At the r²SCAN+rVV10 level, a surface Al atom (bonded to 6 Ru and 2 Al, and to O of the adsorbate; 0.1 Å above the adsorbate-free surface's top heavy atom) beside intact adsorbed Ti(OMe)4 on bare (110) face of RuAl (surface coverage 1.00 nm⁻²) shows a shortest bond length Al-Ru of 2.57 Å, a longest bond length Al-Ru of 2.66 Å, a shortest bond length Al-Al of 3.00 Å, a longest bond length Al-Al of 3.01 Å and a bond length Al-O (to the adsorbate) of 1.90 Å.